{"compound": "La3 Pt2 Rh7", "space_group": "R-3m", "method": "DFT-r2SCAN", "imaginary part of the dielectric constant due to interband transitions at 3 eV": 18, "imaginary part of the dielectric constant due to interband transitions at 5 eV": 8.7}
{"compound": "F6 Hg3 P1", "space_group": "P-31m", "method": "DFT-r2SCAN", "imaginary part of the dielectric constant due to interband transitions at 3 eV": 0.24, "imaginary part of the dielectric constant due to interband transitions at 5 eV": 0.34}
{"compound": "La1 Sc2", "space_group": "P-3m1", "method": "DFT-r2SCAN", "imaginary part of the dielectric constant due to interband transitions at 0.5 eV": 93, "imaginary part of the dielectric constant due to interband transitions at 0.75 eV": 62, "imaginary part of the dielectric constant due to interband transitions at 1 eV": 45, "imaginary part of the dielectric constant due to interband transitions at 1.25 eV": 38, "imaginary part of the dielectric constant due to interband transitions at 1.5 eV": 35, "imaginary part of the dielectric constant due to interband transitions at 2 eV": 21}
{"compound": "As4 Ca1 La2 Zr1", "space_group": "P2/m", "method": "r2SCAN+rVV10", "imaginary part of the dielectric constant due to interband transitions at 3 eV": 9.5, "imaginary part of the dielectric constant due to interband transitions at 5 eV": 8.1}
{"compound": "YZn2", "space_group": "Imma", "method": "DFT-r2SCAN", "imaginary part of the dielectric constant due to interband transitions at 0.5 eV": 61, "imaginary part of the dielectric constant due to interband transitions at 0.75 eV": 58, "imaginary part of the dielectric constant due to interband transitions at 1 eV": 38, "imaginary part of the dielectric constant due to interband transitions at 1.25 eV": 23, "imaginary part of the dielectric constant due to interband transitions at 1.5 eV": 20, "imaginary part of the dielectric constant due to interband transitions at 2 eV": 12}
{"compound": "Pr9Sb5O5", "space_group": "P4/n", "method": "r2SCAN+rVV10", "imaginary part of the dielectric constant due to interband transitions at 3 eV": 8.4, "imaginary part of the dielectric constant due to interband transitions at 5 eV": 8.0}
{"compound": "Mg2 Pd1 Zn3", "space_group": "R-3m", "method": "DFT-r2SCAN", "imaginary part of the dielectric constant due to interband transitions at 0.5 eV": 51, "imaginary part of the dielectric constant due to interband transitions at 0.75 eV": 43, "imaginary part of the dielectric constant due to interband transitions at 1 eV": 32, "imaginary part of the dielectric constant due to interband transitions at 1.25 eV": 28, "imaginary part of the dielectric constant due to interband transitions at 1.5 eV": 30, "imaginary part of the dielectric constant due to interband transitions at 2 eV": 20}
{"compound": "Ge6 Mg4 Rh7", "space_group": "Im-3m", "method": "DFT-r2SCAN", "imaginary part of the dielectric constant due to interband transitions at 3 eV": 15, "imaginary part of the dielectric constant due to interband transitions at 5 eV": 7.2}